Q: What does SevenNet-l3i5 (machine-learned potential) give for BaSnF6 (R-3m)?
A: The lowest zone-center optical phonon frequency (negative if imaginary) is -25.46 1/cm.

Task: estimate the DFT (r2SCAN) result for TaNb3BiN3 (Cm).
Answer: lowest zone-center optical phonon frequency (negative if imaginary) 58.36 1/cm

Task: estimate the DFT-PBEsol result for the Ta-Ir compound TaIr7 (Fm-3m, cubic).
Answer: lowest zone-center optical phonon frequency (negative if imaginary) 102.2 1/cm, electron-phonon coupling constant λ 0.437 and average distance an electron travels between collisions at 300 K 7.514 nm

Q: What does DFT-PBEsol give for Al2PSb (R3m, rhombohedral) (under 4 GPa pressure)?
A: The lowest zone-center optical phonon frequency (negative if imaginary) is 59.38 1/cm and the in-plane (⊥ c) lattice thermal conductivity at 300 K is 27.47 W/mK.